{"formula": "ThSi2-type YSi2", "sg": "I41/amd", "xc": "PBEsol", "logarithmic average phonon frequency ω_log [meV]": 15.8, "intrinsic London penetration depth [nm]": 47, "coherence length ξ of the defect-free superconductor [nm]": 118, "superconducting gap variation over the Fermi surface [%]": 25, "product λ⟨ω²⟩ of EPC constant and mean square phonon frequency [meV²]": 434}
{"formula": "Zr₃Ga", "sg": "Pm3̄m, #221", "xc": "r2SCAN", "density [g cm⁻³]": 6.96, "formation energy with respect to competing phases [meV/atom]": 47, "cohesive energy E_c [eV atom⁻¹]": 5.33, "density of states at the Fermi level [per eV per atom]": 0.64}
{"formula": "SnI₂Cl₄", "sg": "Pca2₁, #29", "xc": "r²SCAN+rVV10", "density [g cm⁻³]": 3.39, "formation energy with respect to competing phases [meV/atom]": 27, "cohesive energy E_c [eV atom⁻¹]": 2.48}
{"formula": "CaNiZnGe2", "sg": "I-4m2", "xc": "phonons alone in PBEsol, at 300 K", "electron MFP at 300 K [nm]": 8.1}
{"formula": "Rb₂CdIn₄As", "sg": "P4mm, #99", "xc": "r²SCAN+rVV10", "current spin polarisation (positive for majority spin) [%]": 0.0, "rms group velocity of electrons at the Fermi energy [10⁵ m/s]": 8.09, "minimum plasma energy ħω_p over all directions [eV]": 0.52, "product of bulk resistivity and electron mean free path [10⁻¹⁶ Ω m²]": 36.3, "ρλ along the best axis [10⁻¹⁶ Ω m²]": 24.6, "resistivity scaling figure of merit ρ_0 × λ (worst axis) [10⁻¹⁶ Ω m²]": 728.9}
{"formula": "ZrVGe", "sg": "P4/nmm, #129", "xc": "r2SCAN", "largest site-resolved magnetic moment [μB]": 0.93, "volume magnetization μ_0M [T]": 0.00, "magnitude of the spin polarization at the Fermi level [%]": 0.0, "E(lowest non-FM order) − E(FM) [meV per magnetic atom]": -12}
{"formula": "Si₂B₃O₄N₃", "sg": "Cm, #8", "case": "spin polarisation off", "xc": "r2SCAN", "formation energy per atom [eV atom⁻¹]": -2.2}
{"formula": "Bi₅F", "sg": "I4̄m2, #119", "xc": "r²SCAN+rVV10", "width of the spectral range with hyperbolic behavior [eV]": 0.37, "chroma C*": 2, "lightness L*": 97, "CIELAB a*": -1, "b* value": -1, "lowest principal plasma energy [eV]": 2.30}
{"formula": "ordered Cd₀.₈Zn₀.₂Te", "sg": "I4̄, #82", "case": "temperature: 300, bands: hse06, carriers: electrons, doping: 19", "xc": "phonons at Γ and the response to a field (r²SCAN+rVV10)", "AMSET input static dielectric constant ε_0": 10.5, "effective PO phonon energy ħω_PO [meV]": 21}
{"formula": "RbAlSn", "sg": "P4/nmm, #129", "xc": "PBEsol", "ρ(300 K) [μΩ·cm]": 58}
{"formula": "NaHfRuH₆", "sg": "R3, #146", "xc": "r2SCAN", "volume per atom [Å3/atom]": 8}
{"formula": "KY(CO₃)F₂", "sg": "R3m, #160", "xc": "r2SCAN", "total magnetic moment per atom [Bohr magnetons per atom]": 0.0}
{"formula": "Lu2(CN2)3", "sg": "C2/m", "xc": "r2SCAN", "high-frequency dielectric constant": 3.60, "frequency of the lowest-lying optic mode at the zone centre [cm⁻¹]": 94, "max. Gamma-point phonon frequency (incl. LO/TO splitting) [cm⁻¹]": 2268}
{"formula": "SrSnSe2", "sg": "P21/m", "xc": "r2SCAN", "ε_∞ (r2SCAN)": 11.13}
{"formula": "LaCuGe₂", "sg": "Cmcm, #63", "xc": "PBEsol", "ρ(300 K) [μΩ·cm]": 35}
{"formula": "sinoite (Si₂ON₂)", "xc": "HSE06", "computed energy band gap [eV]": 6.6}
{"formula": "MgRhSb", "sg": "F-43m", "xc": "r2SCAN", "logarithmic average phonon frequency ω_log in r2SCAN [meV]": 12.5, "intrinsic London penetration depth [nm]": 36, "ξ_clean (r²SCAN) [nm]": 719, "Fermi-surface variation of the superconducting energy gap Δ calculated with r2SCAN [%]": 34, "electron–phonon coupling constant times mean square phonon energy in r2SCAN [meV²]": 122}
{"formula": "BaAg₂CuSe₃", "sg": "P2₁/m, #11", "xc": "r2SCAN", "current spin polarisation (positive for majority spin) [%]": 0.0, "minimum plasma energy ħω_p over all directions [eV]": 0.43, "largest principal value of the plasma frequency tensor [eV]": 4.24, "product of bulk resistivity and electron mean free path [10⁻¹⁶ Ω m²]": 47.2, "ρλ along the best axis [10⁻¹⁶ Ω m²]": 31.1, "electron velocity at the Fermi level [10⁵ m/s]": 10.80}
{"formula": "PdPtPo₂", "sg": "P3̄m1, #164", "xc": "PBE", "density [g cm⁻³]": 12.41, "cohesive energy E_c [eV atom⁻¹]": 3.73, "density of states at the Fermi level [per eV per atom]": 0.56}
{"formula": "PdPtBi₂", "sg": "P3̄m1, #164", "xc": "phonons alone in PBEsol, at 300 K", "electron MFP at 300 K [nm]": 9.0}
{"formula": "CaTl₃O", "sg": "P4/mmm, #123", "xc": "r²SCAN+rVV10", "density [g cm⁻³]": 9.66, "formation energy with respect to competing phases [meV/atom]": 83, "cohesive energy E_c [eV atom⁻¹]": 3.65, "density of states at the Fermi level [per eV per atom]": 0.31}
{"formula": "Hg₄As₂ICl", "sg": "Pmma, #51", "xc": "r²SCAN+D4", "electron density-of-states effective mass [m_0]": 0.14, "minimum CB to CB+1 separation ΔE_min around the CBM [eV]": 0.83, "electron effective mass in the lightest direction [m_0]": 0.07, "heaviest principal electron mass [m_0]": 0.24, "energy of the next band above the CBM at the same k-point, relative to the CBM [eV]": 0.95, "hole density-of-states effective mass [m_0]": 1.46}
{"formula": "Li2ZnMo2N4", "sg": "P63mc", "xc": "PBEsol", "density [g cm⁻³]": 6.36, "density of states at the Fermi level [per eV per atom]": 0.01}
{"formula": "LiBe₂GaS₄", "sg": "I4̄2m, #121", "xc": "HSE06", "computed minimum direct band gap [eV]": 4.27}
{"formula": "Sr₂MgCd₂", "sg": "Immm, #71", "xc": "PBEsol", "density [g cm⁻³]": 4.53, "density of states at the Fermi level [per eV per atom]": 0.68}
{"formula": "KBaSiP₂", "sg": "Fmmm, #69", "xc": "PBE", "volume per atom [Å3/atom]": 30}
{"formula": "LaBO₃", "sg": "Pnma, #62", "xc": "r²SCAN+rVV10", "remark": "without LO-TO splitting", "maximum zone-center phonon frequency (no LO-TO splitting) [cm⁻¹]": 1379}
{"formula": "zircon-type ScVO₄", "xc": "r2SCAN", "computed Kane energy E_P of the lowest direct interband transition [eV]": 0.00}
{"formula": "TlAu₃S₂", "sg": "P3̄m1, #164", "xc": "r²SCAN+rVV10", "total magnetic moment per atom [Bohr magnetons per atom]": 0.0}
{"formula": "ordered Hg₀.₅Cd₀.₅S", "sg": "C2/c, #15", "xc": "r²SCAN+rVV10", "total magnetic moment per atom [Bohr magnetons per atom]": 0.0}
{"formula": "CuHgSeCl", "sg": "Pmc2₁, #26", "xc": "r²SCAN+D4", "electron density-of-states effective mass [m_0]": 0.37, "minimum CB to CB+1 separation ΔE_min around the CBM [eV]": 0.45, "electron effective mass in the lightest direction [m_0]": 0.31, "heaviest principal electron mass [m_0]": 0.62, "energy of the next band above the CBM at the same k-point, relative to the CBM [eV]": 0.54, "hole density-of-states effective mass [m_0]": 1.94}
{"formula": "InTeI", "sg": "P2₁/c, #14", "xc": "rev-vdW-DF2", "total magnetic moment per atom [Bohr magnetons per atom]": 0.0}